When an atomically thin sheet of P (phosphorus) is calculated with revPBE, the lowest zone-center optical phonon frequency (negative if imaginary) is 145.5 cm-1. When TaC (P63/mmc) is calculated with PET-OMAD-S (machine-learned potential), the lowest zone-center optical phonon frequency (negative if imaginary) is 147.1 cm-1. When Sc$_{2}$In$_{2}$GaN$_{5}$ (Cm, no. 8) is calculated with DFT-PBEsol, the lowest zone-center optical phonon frequency (negative if imaginary) is 112.9 cm-1, the mean high-frequency relative permittivity is 9.368 and the n$_{∞}$ (orientational average) is 3.061. When LaLuO$_{3}$ (lanthanum lutetium oxide) (P3m1, no. 156) (-1.6% biaxial strain in the (0001) plane) is calculated with MACE-MPA-0 (machine-learned potential), the lowest zone-center optical phonon frequency (negative if imaginary) is 82.73 cm-1. When CsO (cesium peroxide) (Immm, no. 71) (at 4 GPa) is calculated with PET-MAD-S 1.6 (machine-learned potential), the lowest zone-center optical phonon frequency (negative if imaginary) is 84.91 cm-1. We ran DFT-PBE on rhombohedral cesium germanium bromide (-1% biaxial strain in the (0001) plane) and found that its lowest zone-center optical phonon frequency (negative if imaginary) is 18.33 cm-1. When KMgBi (P4/nmm, no. 129) is calculated with PET-OMAD-S (machine-learned potential), the lowest zone-center optical phonon frequency (negative if imaginary) is 51.27 cm-1. We ran PET-OMat-S (machine-learned potential) on ZrTi2Nb2N5 (Imm2) and found that its lowest zone-center optical phonon frequency (negative if imaginary) is -93.77 cm-1. When ZnCd3Te4 (P-43m) (-1.2% uniaxial strain along [110]) is calculated with DFT-PBE, the lowest zone-center optical phonon frequency (negative if imaginary) is -64.43 cm-1. We ran bond-order (force field) on ZnTe (zinc telluride) (P6$_{4}$22, no. 181) (+2.25% biaxial strain in the (0001) plane, other dimensions held) (remark: doubtful: it relaxed to a cell whose proportions differ from the given one's by over 8%) and found that its lowest zone-center optical phonon frequency (negative if imaginary) is 47.01 cm-1. We ran PET-OMat-S (machine-learned potential) on Ga$_{2}$AlAs$_{3}$ (Imm2, no. 44) (+1.6% biaxial strain in the (001) plane, other dimensions held) and found that its lowest zone-center optical phonon frequency (negative if imaginary) is 78.19 cm-1. We ran MACE-MPA-0+D3(BJ) (machine-learned potential) on beta-gallium(II) sulfide (P6$_{3}$/mmc, no. 194) (-1% biaxial strain in the (0001) plane) and found that its lowest zone-center optical phonon frequency (negative if imaginary) is 24.66 cm-1.